Calculated properties

We ran WC on Ag3Cu7 (space group Pmmm, no. 47) and found that its density of states N(E) averaged over approximately EF ± 0.2 eV is 0.289 states/eV per atom. We ran MS0 on Sc2SbTe (space group R3m) and found that its density of states N(E) averaged over approximately EF ± 0.2 eV is 0.644 states/eV per atom and its Fermi velocity averaged over the Fermi surface is 3.110 10⁵ m/s. When the (11-20) surface plane of Ba2MgAu (space group R3m, no. 160) (9.5 Å film) is calculated with r²SCAN+SOC, the density of states N(E) averaged over approximately EF ± 0.2 eV is 0.894 states/eV per atom. We ran MS-PBEl on the (100) surface plane of YScSb (space group P4/nmm, no. 129) (6.4 Å film) and found that its density of states N(E) averaged over approximately EF ± 0.2 eV is 1.259 states/eV per atom. We ran PBEsol on the (010) surface plane of CaMg5Cu2 (space group Immm, no. 71) (12.3 Å film) (remark: doubtful) and found that its density of states N(E) averaged over approximately EF ± 0.2 eV is 0.596 states/eV per atom. We ran r²SCAN on the (110) surface plane of face-centered cubic elemental ruthenium (16.0 Å film) and found that its density of states N(E) averaged over approximately EF ± 0.2 eV is 1.099 states/eV per atom. We ran HSE06 on the (101) surface plane of TaMoN (space group P4/nmm, no. 129) (11.4 Å film) (remark: doubtful) and found that its density of states N(E) averaged over approximately EF ± 0.2 eV is 0.368 states/eV per atom. We ran r²SCAN on a film, in (100) orientation, of Ru5Rh (about 12 Å thick ({10-11} on the underlying hexagonal axes), with Ni for the outermost Ru) and found that its density of states N(E) averaged over approximately EF ± 0.2 eV is 1.142 states/eV per atom. We ran LDA on ordered Ta0.875Nb0.125 (space group I4/mmm, no. 139) and found that its density of states N(E) averaged over approximately EF ± 0.2 eV is 1.380 states/eV per atom. When the (001) surface plane of Nb6Mo5Ru (space group Immm, no. 71) (6.8 Å film) is calculated with HSE06, the density of states N(E) averaged over approximately EF ± 0.2 eV is 0.905 states/eV per atom. When the (001) surface plane of Ir2PtGe4 (space group C2/m, no. 12) (5.6 Å film) is calculated with r²SCAN, the density of states N(E) averaged over approximately EF ± 0.2 eV is 0.583 states/eV per atom. We ran LDA on the (010) surface plane of CuFe2S3 (space group Pnma, no. 62) (14.4 Å film) and found that its density of states N(E) averaged over approximately EF ± 0.2 eV is 0.714 states/eV per atom.